When an antimony dopant on a germanium site in monoclinic ordered Sn0.4Ge0.2Si0.4 [C2/m, No. 12] (1 out of 6) is calculated with r2SCAN, the substitution energy is 0.8 eV.
We ran LDA on the trigonal ordered Ba0.5Sr0.5(10-10) surface [P-3m1, No. 164] (thickness t = 14.7 Å) and found that its N(E) within ~0.2 eV of E_F is 1.821 states/eV per atom.
When the monoclinic Cd2HgTe3(010) surface [Cc, No. 9] (thickness t = 20.7 Å) is calculated with HSE06, the IP is 5.6 eV.
When a nanosheet of monoclinic ZrSnSe4 [C2/m, No. 12] (number of layers: 2) is calculated with r2SCAN+D3(BJ), the cleaving energy is 0.3 J m⁻².
We ran PET-OMat-S (machine-learned potential) on a neutral nickel interstitial in tetragonal HfNiAl5 [P4/mmm, No. 123] (28-atom host supercell, chemical potentials taken from the elemental phases) and found that its defect formation energy is -0.8 eV.
We ran r2SCAN+D3(BJ) on Sc substituting for Mo (site 3 of 4) in WMo4S8Se2 [Cm] (1 in 12) (remark: doubtful) and found that its net spin magnetisation per cell is 0.200 Bohr magnetons and its maximum site-projected spin moment is 0.046 Bohr magnetons.
We ran HSE06 on tetragonal LaRhAl4Si2 [P4/mmm, No. 123] and found that its N(E) within ~0.4 eV of E_F is 0.239 states/eV per atom.
We ran PBEsol on rhombohedral Ca2Pd3Sn2 [R3m, No. 160] and found that its N(E) within ~0.4 eV of E_F is 0.517 states/eV per atom.
When the monoclinic AuTe2Cl(010) surface [Cm, No. 8] (thickness t = 4.0 Å) is calculated with r2SCAN (remark: doubtful), the N(E) within ~0.2 eV of E_F is 0.032 states/eV per atom.
We ran HSE06 on the neutral cadmium vacancy (site 3 of 3) in monoclinic Cd3Zn3S4Te2 [Cm, No. 8] (36-atom host supercell, chemical potentials taken from the elemental phases) (remark: doubtful: it includes the strain energy of another functional's geometry) and found that its defect formation energy is 3.9 eV.
When W substituting for Ti in Ti2ZnN [P63/mmc] (1 in 16) is calculated with r2SCAN+rVV10, the N(E) within ~0.4 eV of E_F is 0.486 states/eV per atom.
When monoclinic ZnW2Cu12 [C2/m, No. 12] is calculated with PET-OMat-S (machine-learned potential), the transverse acoustic velocity v_T in polycrystalline form is 2.127 km/s and the Θ_D (elastic) is 304.8 K.
We ran r2SCAN+SOC on a cadmium dopant on a calcium site in tetragonal CaAl4 [I4/mmm, No. 139] (1 out of 9) and found that its substitution energy is 2.3 eV.
We ran r2SCAN on a neutral Sn interstitial in PdSnTe4 [P2/m] (24-atom cell) and found that its N(E) within ~0.4 eV of E_F is 0.452 states/eV per atom.
When orthorhombic Pt3Au [Pmmm, No. 47] is calculated with PBEsol, the N(E) within ~0.4 eV of E_F is 1.237 states/eV per atom.
When orthorhombic CsNa2CuO2 [Fmmm, No. 69] is calculated with MS1, the absorption edge at α = 10 μm⁻¹ is 3.271 eV, the optical reflectivity at a wavelength of 589 nm is 12.21 %, the refractive index n (λ = 589 nm) is 2.074, the imaginary part of the refractive index at 589 nm is 0.000, the refractive index n (λ = 193 nm) is 1.432 and the imaginary part of the refractive index at 193 nm is 1.185.
When a neutral O vacancy (site 4 of 6) in CsAuI4O12 [C2] (36-atom cell, from the pure elements) is calculated with MACE-MPA-0 (machine-learned potential), the defect formation energy is 1.1 eV.
When the neutral titanium vacancy in tetragonal YTi2Al4 [I4/mmm, No. 139] (28-atom host supercell, chemical potentials taken from the elemental phases) is calculated with PET-OMAD-S (machine-learned potential), the defect formation energy is 2.1 eV.
When a neutral Co vacancy (next to 8 Co and 4 Pd) in Co3Pd [P4/mmm] (32-atom cell, Co-rich) is calculated with PBEsol, the defect formation energy is 1.6 eV.
We ran PBEsol on the monoclinic LiGaSi2O6(001) surface [C2/c, No. 15] (thickness t = 7.4 Å) and found that its E_vac − E_CBM is 4.2 eV.
We ran r2SCAN+rVV10 on a sheet of InGaSeTe [P63mc] (1 layer) and found that its formation enthalpy is -0.5 eV per atom.
When ScSbO4 [P21/c] is calculated with SCAN+rVV10 (remark: doubtful: it includes the strain energy of another functional's geometry), the formation enthalpy is -2.7 eV per atom.
When Se substituting for S (site 2 of 2) in Y6As2PS3 [P-1] (1 in 9) is calculated with PET-MAD-S 1.6 (machine-learned potential), the substitution energy is 0.5 eV.
When orthorhombic Ru3GaAl2 [Cmmm, No. 65] is calculated with r2SCAN, the N(E) within ~0.4 eV of E_F is 0.730 states/eV per atom.
We ran SevenNet-l3i5 (machine-learned potential) on hexagonal HfV2B6 [P6/mmm, No. 191] and found that its wavenumber of the lowest-lying optical phonon at the Brillouin zone centre (negative if imaginary) is 173.2 cm-1.
When an antimony dopant on a silicon site in tetragonal La2Cr2CSi2 [I4/mmm, No. 139] (dopant: Sb, 10%) is calculated with r2SCAN, the N(E) within ~0.4 eV of E_F is 0.774 states/eV per atom.
We ran LDA on an antimony dopant on a cadmium site in monoclinic ordered Cd0.2Zn0.8Se0.2Te0.8 [Cm, No. 8] (1 out of 5) (remark: doubtful: it includes the strain energy of another functional's geometry) and found that its substitution energy is 2.5 eV.
We ran r2SCAN+rVV10 on a nanosheet of tetragonal Ni5GeS2 [I4/mmm, No. 139] (1L) and found that its N(E) within ~0.2 eV of E_F is 0.617 states/eV per atom.
We ran HSE06 on the tetragonal Ta3Ag2(110) surface [I4/mmm, No. 139] (thickness t = 9.5 Å) and found that its calculated electronic band gap is 0.0 eV.
When Ti5MoN6 [I4/mmm] is calculated with PBEsol, the N(E) within ~0.4 eV of E_F is 0.760 states/eV per atom and the ΔE_mix vs. Pm-3m MoN and Pm-3m TiN is -12.17 meV atom⁻¹.
We ran r2SCAN+SOC on a lead dopant on a tungsten site in cubic WAl12 [Im-3, No. 204] (1 out of 4) (remark: doubtful: it includes the strain energy of another functional's geometry) and found that its substitution energy is 3.9 eV.
We ran PBEsol on tetragonal CrNiRh2 [P4/mmm, No. 123] and found that its average volume per atom is 12 Å³ per atom.